DFT results

crystal, system, method, remark, energy above the wurtzite phase [meV per formula unit]
"Ga/La co-doped zinc-blende AlN (8.33% Ga and 8.33% La, as fractions of cation sites)", "stress-free, one quasi-random Al40Ga4La4N48 cell", DFT (LDA), not checked against measurements, 43.5
"Mg/Zr co-doped zinc-blende AlN (12.5% Mg and 12.5% Zr, as fractions of cation sites)", "stress-free, one quasi-random Al36Mg6Zr6N48 cell", DFT (r2SCAN), not checked against measurements, 38.3
"Ca/Sn co-substituted AlN in the layered hexagonal phase, kept flat, with cation-site fractions of 8.33% and 8.33%, respectively", "stress-free, one quasi-random Al40Ca4Sn4N48 cell", DFT (r2SCAN), not checked against measurements, 251.7
"rock salt-type ZnO:Li,Y (8.33% Li, 8.33% Y, relative to all cations)", "stress-free, one quasi-random Zn40Li4Y4O48 cell", DFT (r2SCAN), the same calculation in r2SCAN+rVV10 missed its lab check, 107.3
"Li/Zr co-substituted GaN in the layered hexagonal phase, kept flat, with cation-site fractions of 12.5% and 25%, respectively", "stress-free, one quasi-random Ga30Zr12Li6N48 cell", DFT-PBEsol, not checked against measurements, 129.4
rock salt AlN with Mg on 25% of the cation sites and Hf on 25% of the cation sites, "stress-free, one quasi-random Al24Mg12Hf12N48 cell", DFT (LDA), the same calculation in r2SCAN+rVV10 missed its lab check, -174.6
"Li/Ti co-substituted GaN in the layered hexagonal phase, kept flat, with cation-site fractions of 2.08% and 4.17%, respectively", "stress-free, one quasi-random Ga45Ti2LiN48 cell", r2SCAN+rVV10, not checked against measurements, 418.9
zinc blende ZnO with Na on 8.33% of the cation sites and compensating vacancies on 4.17% of the O sites, "stress-free, one quasi-random Zn44Na4O46 cell", DFT (LDA), not checked against measurements, 15.5
"rock salt-type AlN:Zn,Sn (25% Zn, 25% Sn, relative to all cations)", "stress-free, one quasi-random Al24Zn12Sn12N48 cell", r2SCAN+rVV10, this method missed its lab check, 427.5
"rock salt-type AlN:Be,Sn (4.17% Be, 4.17% Sn, relative to all cations)", "stress-free, one quasi-random Al44Be2Sn2N48 cell", DFT-PBEsol, the same calculation in r2SCAN+rVV10 missed its lab check, 265.3
"layered hexagonal BeO doped with 25 cat% Zn, held flat", "stress-free, one quasi-random Be36Zn12O48 cell", DFT (r2SCAN), not checked against measurements, 245.2
"Ca/Ge co-substituted GaN in the layered hexagonal phase, kept flat, with cation-site fractions of 12.5% and 12.5%, respectively", "stress-free, one quasi-random Ga36Ca6Ge6N48 cell", DFT (r2SCAN), not checked against measurements, 408.2